Computed values

gaseous Ru(allyl)Br, name: (allyl)bromoruthenium by B2GP-PLYP-D3(BJ)//ωB97X-D3(BJ) (remark: not checked against measurements) -> vertical ionization energy 8.25 eV, vertical electron affinity 1.77 eV, adiabatic electron affinity 1.88 eV, anion vertical detachment energy 1.95 eV
gaseous Hf(NMe2)3(OH), name: tris(dimethylamido)(hydroxo)hafnium by ωB97M-V//ωB97X-D3(BJ) -> change in the cation's energy on relaxing from the neutral's geometry -0.76 eV
cubic diamond (carbon), Cl interstitial defect by G₀W₀@r2SCAN + r2SCAN relaxation energies (remark: a lower state may be missing; the host's gap may be too narrow; not converged with the cell's size; not checked against measurements) -> transition level above valence band (+1/0) 2.29 eV, transition level above valence band (0/-1) 3.36 eV
aqueous cleavage of the Si-Si bond of SiF-Si under the dimer of a nine-atom cage cut from Si(100) and capped with H (a cluster model of silicon) by HF, 3 additional explicit water molecules, 1 M etchant, associative mechanism by ωB97M-V/SMD//B3LYP-D4 (remark: this method missed its lab check) -> Gibbs energy of the reactant complex relative to the separated reactants (25 °C) 31.5 kJ/mol, Gibbs energy of the first transition state relative to the separated reactants (Si-F forms and H transfer, 25 °C) 52.4 kJ/mol, Gibbs energy of the intermediate relative to the separated reactants (adduct, 25 °C) 47.3 kJ/mol, Gibbs energy of the second transition state relative to the separated reactants (Si-Si breaks and H transfer, 25 °C) 81.8 kJ/mol, Gibbs energy of the product complex relative to the separated reactants (25 °C) -76.9 kJ/mol
gaseous GaF2Br⁻, doublet, anion of: bromodifluorogallium by ωB97X-D3(BJ) -> Hirshfeld charge on the Ga atom 0.20 e, Hirshfeld charge on each F atom -0.40 e, Hirshfeld charge on the Br atom -0.40 e, Hirshfeld spin population on the Ga atom 0.73, Hirshfeld spin population on each F atom 0.07, Hirshfeld spin population on the Br atom 0.14
single Cl adatom on the Cu(100) surface by transition-state theory on r2SCAN+rVV10 (remark: this method missed its lab check on barriers; only a scale, as the barrier is under 3 kT) -> rate per path of hopping in the easiest direction (250 °C) 8.3e+10 s⁻¹, rate per path of hopping in the easiest direction (400 °C) 1.5e+11 s⁻¹
F on O's site in a stack of orthorhombic Hf0.5Zr0.5O2 between TiN(111) electrodes with 5.6 more O per nm², 1.3 Å from the electrode's outer plane at interface 2, at a site bonded to 3 Ti + 1 Zr, 6.3×10¹³ per cm² by HSE (remark: one site in one model; run without spin; not checked against measurements) -> formation energy at the electrode's Fermi level (against F2 molecules and O2 molecules) 0.89 eV
dissociation of adsorbed NH₃ into adsorbed NH₂ and H on Ru(0001) at an EtCp precoverage of 1.3 nm⁻², A = 1.59 nm² by r2SCAN+rVV10//rev-vdW-DF2 (remark: not checked against measurements) -> reaction energy (each species adsorbed separately) -0.26 eV